Simulation summary

Calculations on AgZr2 (I4/mmm) with r2SCAN, for the best-conducting or the mean polarisation yield an energy of the first plasmon for the polarisation of highest conductivity or averaged over polarisations of 12.97 eV.
With r2SCAN+rVV10, for the best-conducting or the mean polarisation, we obtain for Ac5KS6Te6 (Pmm2) an energy of the first plasmon for the polarisation of highest conductivity or averaged over polarisations of 2.66 eV.
Calculations on hexagonal ZrP (P63/mmc) with r2SCAN, for the best-conducting or the mean polarisation (remark: above a zero of ε1 at 1.88 eV that is too damped to count) yield an energy of the first plasmon for the polarisation of highest conductivity or averaged over polarisations of 18.91 eV.
With r2SCAN+rVV10, for the best-conducting or the mean polarisation, we obtain for Au6CaP2 (I4/mmm) an energy of the first plasmon for the polarisation of highest conductivity or averaged over polarisations of 13.66 eV.
Calculations on BiLi2Sn (P4/mmm) with r2SCAN+rVV10, for the best-conducting or the mean polarisation yield an energy of the first plasmon for the polarisation of highest conductivity or averaged over polarisations of 13.30 eV.
Calculations on BePZr (P4/nmm) (wavelength: 633, thickness: 10) with PBEsol, for the best-conducting or the mean polarisation yield an energy of the first plasmon for the polarisation of highest conductivity or averaged over polarisations of 19.01 eV.
With r2SCAN, for the best-conducting or the mean polarisation, we obtain for Al2NiY (Cmcm) an energy of the first plasmon for the polarisation of highest conductivity or averaged over polarisations of 14.77 eV.
Calculations on Cd2Mg2Sr (I4/mmm) with r2SCAN+rVV10, for the best-conducting or the mean polarisation yield an energy of the first plasmon for the polarisation of highest conductivity or averaged over polarisations of 8.74 eV.
With PBE, for the best-conducting or the mean polarisation, we obtain for BaCa2Au4 (Immm) (wavelength: 633, thickness: 10) an energy of the first plasmon for the polarisation of highest conductivity or averaged over polarisations of 8.58 eV.
With r2SCAN, for the best-conducting or the mean polarisation, we obtain for AlCTa2 MAX phase an energy of the first plasmon for the polarisation of highest conductivity or averaged over polarisations of 21.37 eV.
With PBEsol, for the best-conducting or the mean polarisation, we obtain for Al3Ca2Zn (R-3m) (wavelength: 633, thickness: 10) an energy of the first plasmon for the polarisation of highest conductivity or averaged over polarisations of 12.56 eV.
Calculations on Hg8PtSr (P4/mmm) with r2SCAN, for the best-conducting or the mean polarisation yield an energy of the first plasmon for the polarisation of highest conductivity or averaged over polarisations of 8.10 eV.
With PBE, for the best-conducting or the mean polarisation, we obtain for AlInPt2 (I4/mcm) (wavelength: 633, thickness: 10) an energy of the first plasmon for the polarisation of highest conductivity or averaged over polarisations of 16.18 eV.
Calculations on NaTi2NbS6 (P-31m) with r2SCAN+rVV10, for the best-conducting or the mean polarisation yield an energy of the first plasmon for the polarisation of highest conductivity or averaged over polarisations of 7.46 eV.
With r2SCAN+rVV10, for the best-conducting or the mean polarisation, we obtain for InNbS2 (P-6m2) an energy of the first plasmon for the polarisation of highest conductivity or averaged over polarisations of 19.52 eV.
Calculations on rhodium monosilicide (RhSi) (Pm-3m) (wavelength: 633, thickness: 10) with PBEsol, for the best-conducting or the mean polarisation yield an energy of the first plasmon for the polarisation of highest conductivity or averaged over polarisations of 20.77 eV.
Calculations on CdIn37Rh5Zn (P4) (wavelength: 633, thickness: 10) with r2SCAN, for the best-conducting or the mean polarisation yield an energy of the first plasmon for the polarisation of highest conductivity or averaged over polarisations of 12.60 eV.
Calculations on Hg2Cd (I4/mmm) (wavelength: 413, thickness: 10) with r2SCAN, for the best-conducting or the mean polarisation yield an energy of the first plasmon for the polarisation of highest conductivity or averaged over polarisations of 6.73 eV.
Calculations on Ta2SeS3 (P-3m1) with r2SCAN, for the best-conducting or the mean polarisation (remark: above a zero of ε1 at 2.61 eV that is too damped to count) yield an energy of the first plasmon for the polarisation of highest conductivity or averaged over polarisations of 21.44 eV.
With PBEsol, for the best-conducting or the mean polarisation, we obtain for Al2CaZn2 (I4/mmm) (wavelength: 633, thickness: 10) an energy of the first plasmon for the polarisation of highest conductivity or averaged over polarisations of 12.65 eV.
With r2SCAN, for the best-conducting or the mean polarisation, we obtain for B2KP2 (Pmc21) an energy of the first plasmon for the polarisation of highest conductivity or averaged over polarisations of 2.18 eV.
Calculations on AuNa3 (P63/mcm) with r2SCAN, for the best-conducting or the mean polarisation yield an energy of the first plasmon for the polarisation of highest conductivity or averaged over polarisations of 6.92 eV.
With r2SCAN, for the best-conducting or the mean polarisation, we obtain for CaGePtZn2 (I4mm) an energy of the first plasmon for the polarisation of highest conductivity or averaged over polarisations of 13.92 eV.
With r2SCAN+rVV10, for the best-conducting or the mean polarisation, we obtain for AcBrC (C2/m) an energy of the first plasmon for the polarisation of highest conductivity or averaged over polarisations of 2.54 eV.